Simulation summary

formula, symmetry, system, method, remark, result
HfTa5C5, C2/m, "neutral B interstitial, 33-atom cell, from the pure elements", PET-OMat-S (machine-learned potential), -, defect formation energy -0.88 eV
YNbSi, P4/nmm, "Sc substituting for Nb, 1 in 8", GAM, -, DOS within ~0.4 eV of E_F 0.806 states/eV per atom
Mg2ZrTi, P4mm, "(110) surface, 4.2 Å film", LDA, -, DOS within ~0.2 eV of E_F 1.243 states/eV per atom
tantalum nickel boride (TaNiB), "Cmcm, #63", "(001) slab, 7.6 Å film", r2SCAN, doubtful, DOS within ~0.2 eV of E_F 0.599 states/eV per atom
Mg4Au2Zn, R-3m, "neutral Mg vacancy (13-fold site), 28-atom cell, from the pure elements", r2SCAN, -, defect formation energy 1.26 eV
ordered CsYS1.5Te0.5, "P3m1, #156", -, PBEsol, -, calculated maximum bandgap in the neighbourhood of the Fermi energy 0.772 eV; calculated energy separation between the highest filled and lowest empty states 0.772 eV
Fe2P2O7, -, "(010) slab, about 12 Å thick, with Cr for the outermost Fe", HSE06, -, maximum atom-resolved spin moment 3.566 μB
Ga3Al2P2As3, Cm, "Zn substituting for Al (site 2 of 2), 1 in 6", HSE06, doubtful: it includes the strain energy of another functional's geometry, energy of substitution 1.63 eV